* HfO2 [Pca21], Mg on Hf's site next to Y on Hf's site, in its lowest form at each charge: r2SCAN (remark: the supercell may bias an open shell's anisotropy; not checked against measurements) slope of the formation energy with tensile biaxial strain in the (001) plane (charge 0) -37 meV/%, slope of the formation energy with tensile strain under uniaxial stress along [100] (charge 0) 92 meV/%
* tantalum disilicide [P6$_{2}$22, no. 180], In diffusion by exchange with a vacancy, on Si's site, paired with a vacancy of Si, rich limits set by the pure elements or spontaneous vacancies, ignoring other compounds: RPBE on r²SCAN geometries (remark: the same calculation in r2SCAN missed its lab check; diffusion in real samples may be far faster) activation energy of diffusion with equilibrium vacancies (Ta-rich) 1.82 eV, activation energy of diffusion with equilibrium vacancies (Si-rich) 2.48 eV
* reaction Rh(C2H4)2(acac)* → Rh(C2H4)2* + acac* on Rh(211) precovered with 5.6 Al per nm², 1.78 nm² cell, acac: acetylacetonate: rev-vdW-DF2 Rh-O distance in the transition state (breaking bond) 2.61 Å, magnitude of the transition state's imaginary frequency (rigid slab) 45 cm-1, net Bader charge on the adsorbate in the transition state -1.60 e, zero-point correction to the forward barrier -0.07 eV
* clean α-Al$_{2}$O$_{3}$(0001) surface, band of the rock of CH3 bonded to N (mixed with the antisymmetric deformation of CH3 bonded to N; the highest in wavenumber of 4 such; one mode per cell) at the reacting site after the step SiMe2(NMe2)2 → SiMe2(NMe2)* + NMe2*, 1.4 nm² cell: r²SCAN+rVV10 (remark: such values missed their lab check in r2SCAN+rVV10; other bonds also changed, which the equation doesn't show; the product may have lower forms) harmonic wavenumber 1283 cm-1